| compound | space group | method | remark | alloy formation enthalpy from the Fm-3m parent compounds Na2O and Na2Se [meV per atom] |
|---|---|---|---|---|
| Na8SeO3 | Pm-3m | PBEsol | doubtful: the cell and its end members may not have kept one structure | 94.56 |